DFT results

tetragonal Pd₂Ge (No. 139), (101) slab
functional: DFT (r2SCAN)
work function Φ: 4.44 eV

orthorhombic Lu₂PbSe₄ (No. 62)
functional: hybrid DFT (HSE06)
calculated band-gap energy: 2.37 eV

tetragonal Be₂BaP₂ (No. 139)
functional: r²SCAN+rVV10
net spin moment: 0.00 μB per atom

AlCr₂C MAX phase (No. 194)
functional: DFT (r2SCAN)
calculated density: 5.27 g/cm^3
energy above the lowest-energy combination of other phases: -14 meV/atom
cohesive energy (E_coh): 4.68 eV per atom
electronic DOS g(EF): 0.43 per eV per atom
expt.: density = 5.21 g/cm³ (ceramic)

B-Ta2O5 (C2/c)
functional: DD-r²SCANH with spin-orbit coupling
difference between the lowest direct and fundamental band gaps (E_dir − Eg) in DD-r2SCANH: 0.23 eV

monoclinic OsTaTi₄ (No. 12), (112̄) slab
functional: DFT (r2SCAN)
surface energy σ: 2.29 J m⁻²

Cu3SbTe4 (I-42m), temperature: 300, mass of: Te, mass: 55.5
functional: Boltzmann equation in r²SCAN, with Te's mass set to 55.5
remark: without scattering by electrons; metallic, and in good metals electrons carry most of the heat; the lattice part leaves out scattering by electrons, so may be too high
b-direction κph at 300 K from the Peierls–Boltzmann equation at the r²SCAN level, with one element assigned a different atomic mass: 7.94 W/m·K
c-axis lattice thermal conductivity at 300 K from the Boltzmann transport equation in r2SCAN with the atomic mass of one element altered: 6.41 W/m·K

tetragonal Ga₂SbSe₄ (No. 126)
functional: Boltzmann equation in r²SCAN+rVV10
proportion of κL due to wave-like phonon tunnelling at 300 K (Boltzmann equation, r2SCAN): 6.37 %
anisotropy factor κ_lat(max)/κ_lat(min) at T = 300 K from the BTE with the r2SCAN meta-GGA: 2.05
300 K lattice thermal conductivity (LTC) in the lowest-κ direction from r2SCAN Boltzmann transport calculations: 1.88 W/m·K
mean phonon Γ/ω at 300 K (r2SCAN BTE): 1.47 %
directionally averaged lattice thermal conductivity κL at 300 K from the r2SCAN phonon BTE: 2.55 W/m·K